We ran r2SCAN+rVV10//rev-vdW-DF2 on NO adsorbed on Rh(211) (remark: the same calculation in rev-vdW-DF2 missed its lab check; the slab's lower magnetic state isn't used) and found that its E_ad (negative = bound) is -2.94 eV and its E_form (ref. NH₃(g), H₂O(g), H₂(g)) is 1.52 eV.

We ran r2SCAN+rVV10 on a free-standing (100) film of 3 cation layers cut from body-centred tetragonal (P42/mnm) ZnO (indexed on a 5.5 × 5.5 × 3.3 Å cell, bare) (remark: not checked against measurements) and found that its layer-resolved ECoN averaged over both slab faces, cation layer 1 from the surface is 3.4 and its layer-resolved ECoN averaged over both slab faces, cation layer 2 from the surface is 3.9.

We ran ωB97M-V/SMD//B3LYP-D4 with no outer waters on [PtCl₂(OH)₃(H₂O)]− in water (octahedrally coordinated, singlet spin state) and found that its Wiberg index W_Pt–Cl is 0.45, its smallest Wiberg bond order among the Pt–OH bonds is 0.49, its greatest Wiberg bond index from Pt to a hydroxido ligand is 0.61 and its WBI for the Pt–O_water bond is 0.26.

We ran r2SCAN-D4//ωB97X-D3(BJ) on the gas-phase dissociative electron attachment e⁻ + ClO2F → ClO2⁻ + F (remark: not checked against measurements) and found that its thermochemical threshold E_th(0 K) is 0.39 eV.

We ran RPBE + defect scattering theory on interstitial W (Wᵢ) in hexagonal Al₅W [P6₃22] (remark: not checked against measurements; only the initial slope, as a whole at.% may add far less; a host atom left its site as it relaxed; may depend on the cell's size) and found that its Δρ_0,avg/c in the dilute limit is 70.1 μΩ cm per at.%.

When dissociation of adsorbed cyclo[C(CH)CHCHCHCH] into cyclo[C(C)CHCHCHCH]* and H* on Ru(0001) is calculated with rev-vdW-DF2 (remark: not checked against measurements), the reaction energy E_rxn, non-interacting separate adsorbates is -0.27 eV.

We ran r2SCAN+rVV10 on initially bare Al(111), after adsorbing 7.3 Cl per nm² (0.83 nm² cell) (remark: a rebuilt layer, which a real surface needn't reach) and found that its initial mean Bader charge of surface Al later bonded to 1 added Cl is 0.01 e, its post-modification mean Bader charge of surface Al bound to 1 added Cl is 0.37 e, its mean interatomic distance, prior to modification, along the Al–Al back bonds that stay intact, for surface Al binding 1 added Cl is 2.835 Å and its mean d(Al–Al) of intact back bonds, post-modification, surface Al with 1 added Cl is 2.831 Å.

When the reaction [C11H19O2]* + Ru(EtCp)2 → EtCp* + [C11H19O2]Ru(EtCp) (Ru(EtCp)2 = bis(ethylcyclopentadienyl)ruthenium) at a full inhibitor layer of 2,2,6,6-tetramethyl-3,5-heptanedione (enol) (bound by Hthd + NH2* → C11H19O2* + NH3; 1.7 per nm²), less one molecule per cell, on a-Si₃N₄ surface bearing 4.3 NH₂ groups and 4.3 NH groups per nm² (slab cell with a surface area of 1.16 nm²) is calculated with rev-vdW-DF2//r2SCAN+rVV10 (remark: not checked against measurements; crowded by its periodic images; from a constrained structure, not a true saddle; its edge-sharing tetrahedra may be unusually reactive; one patch of a glass that a learned potential made; the reference layer relaxed to a lower form; the slab has a lower form), the activation energy from the adsorbed state is 7.22 eV.

When the reaction H* + H* → H2(g) (recombinative desorption) at neighbouring atoms of two dimers in one row (Ge-H and Sn-H) on otherwise clean Ge(001)-2×1 (2.56 nm² cell) is calculated with transition-state theory on rev-vdW-DF2//r2SCAN+rVV10 (remark: r2SCAN+rVV10 missed its lab check on barriers), the base-10 logarithm of the barrier-crossing rate constant in s⁻¹ at 300 °C is 4.9, the base-10 logarithm of the barrier-crossing rate constant in s⁻¹ at 400 °C is 6.1 and the base-10 logarithm of the barrier-crossing rate constant in s⁻¹ at 500 °C is 7.0.

We ran LAK on r2SCAN geometries on a Zn atom (bonded to 4 O; 3.50 Å from the defect) at interstitial H (charge -1; as H on metal; nearest metals Ga at 1.6 Å, Ga at 2.5 Å, Ga at 2.8 Å, Ga at 3.0 Å and Ga at 3.3 Å) in amorphous ternary oxide containing gallium and zinc in a mole ratio of 5 to 1 (remark: such values missed their lab check; a learned potential made the glass; usually not the lowest form at this charge; the sign means little, as η is near 1) and found that its ⁶⁷Zn quadrupolar coupling constant C_Q is -18.6 MHz.

We ran PBE0-D3(BJ) on r2SCAN+rVV10 geometries on one HCl molecule in H-containing amorphous SiOCN (11 at.% H, simulated as Si₄₀O₄₀N₁₈C₁₀H₁₄) (one cell's bottleneck, ring composition 10 Si, 3 C, 2 N, 5 O, center 2.26 Å from the nearest unperturbed host atom, shortest guest–host distance 1.34 Å (H–O)) (remark: not checked against measurements; the glass is a bond-switching model; for the intact gas, which may also react with the glass) and found that its permeation energy barrier ΔE_perm (top of the easiest pathway through the glass, with the free gas as zero) is 1.10 eV and its diffusion activation energy E_D (maximum along the most favourable pathway through the glass, measured from the most stable site) is 1.67 eV.

We ran r2SCAN+rVV10 on polar orthorhombic (Pca21) Hf0.5Zr0.5O2 with In on 12.5% of the cation sites and Nb on 12.5% of the cation sites (stress-free, one quasi-random Hf12Zr12In4Nb4O64 cell, uniform polarization reversal through the tetragonal structure) and found that its saddle-point volume per cation site is 33.70 Å³ and its calculated band gap (at the transition state) is 3.58 eV.